crystal  symmetry  case  theory  remark  result
lithium magnesium indium oxide (LiMgInO3)  Imm2, #44  -  r²SCAN  -  volume 10.2 Å³/atom
indium gallium aluminum phosphide (InGa3Al2P6)  P3m1, #156  -  GFN1-xTB (tight binding)  -  polycrystalline shear modulus in the Voigt-Reuss-Hill approximation 34.72 GPa; E_VRH 89.52 GPa; C11 118.8 GPa; C12 51.03 GPa; C13 37.19 GPa; C33 148.6 GPa
lanthanum copper silicide (LaCu2Si3)  P6/mmm, #191  -  MACE-MPA-0 (machine-learned potential)  -  ΔHf -0.33 eV atom⁻¹
TaWMo2Si8  Pmmm  -  GGA-PBEsol  -  ΔHf -0.54 eV atom⁻¹
Hf-Nb compound HfNb2  P-62m, #189  -  GGA-PBEsol  -  ΔHf 0.26 eV atom⁻¹
lithium aluminum disulfide (LiAlS2)  I-42d, #122  -  GGA-PBEsol  without LO-TO splitting  top zone-centre optical mode 436 1/cm
Ga3In3As4P2  P3m1, #156  -  GGA-PBEsol  -  volume 24.5 Å³/atom
zirconium molybdenum silicide (ZrMo2Si6)  C222, #21  -  MS1  -  ΔHf -0.31 eV atom⁻¹
zinc-blende mercury selenide  F-43m, #216  -2% biaxial strain parallel to (111)  r²SCAN  -  minimum optical phonon frequency ω_min at the Γ point (imaginary modes negative) 120.6 1/cm
Nb3Ti3Ge2Si  P-62m  -  GGA-PBEsol  -  ΔHf -0.67 eV atom⁻¹
InGeTe2  R-3m, #166  uniaxial [1-100] strain of -0.5%  GGA-PBEsol  -  volume 27.4 Å³/atom
V-Mo compound V3Mo2  R-3m, #166  pressure: 6 GPa  HSE  -  computed E_gap 0.00 eV
BaIrGa2  R-3m  -  r²SCAN  -  electronic DOS in a window of about ±0.2 eV centered on the Fermi energy 0.645 states/eV per atom; mean magnitude of the group velocity on the Fermi surface 5.278 10⁵ m/s; direction-averaged Drude plasma frequency 4.977 eV; in-plane Drude plasma frequency 5.899 eV; Drude ħω_p (c-axis component) 2.171 eV; bulk resistivity × MFP, directional mean 12.54 10⁻¹⁶ Ω m²
potassium silver telluride (K3AgTe)  P63/m, #176  -  GGA-PBEsol  -  bulk modulus K 16 GPa
Mg2HfTiN4  P2/m  +0.5% uniaxial strain along [001]  r²SCAN  -  strain energy 0.335 meV atom⁻¹; uniaxial stress (tension positive) 2.234 GPa
sodium lanthanum tin oxide (NaLaSnO4)  P4/nmm, #129  -  r²SCAN+D3(BJ)  -  hole effective mass (harmonic mean over directions) 4.214 m_0
Si3GeC6  Cm, #8  +0.75% biaxial strain parallel to (100)  OFR2  -  strain energy 1.424 meV atom⁻¹; average of the two in-plane principal stresses (tension taken as positive) 3.461 GPa
rock-salt lead selenide  Fm-3m, #225  -1% biaxial strain parallel to (110)  vdW-DF-cx  -  minimum optical phonon frequency ω_min at the Γ point (imaginary modes negative) 56.37 1/cm
LaHf2Hg3In6  C2/m  -  SOGGA  -  volume 22.1 Å³/atom
In2GaZnAu4Ca2  C222, #21  -  HISS  -  electronic DOS in a window of about ±0.2 eV centered on the Fermi energy 0.379 states/eV per atom
Mg2PbS3  P-3m1  -  r²SCAN  -  hole effective mass (harmonic mean over directions) 0.422 m_0
ZnCu2GeTe4  I-4, #82  (110) plane strained biaxially by +1%, remaining dimensions unchanged  r²SCAN  -  strain energy 2.130 meV atom⁻¹; average of the two in-plane principal stresses (tension taken as positive) 1.227 GPa
Ba-Mg-La compound BaMg3La2  P4/mmm, #123  uniaxial [110] strain of -3%  r²SCAN  -  electronic DOS in a window of about ±0.2 eV centered on the Fermi energy 0.897 states/eV per atom; strain energy 4.233 meV atom⁻¹; uniaxial stress (tension positive) -1.332 GPa
Cu-Ag-Sn compound CuAg4Sn  C2/m, #12  -  GGA-PBEsol  -  θD from elastic constants 185.4 K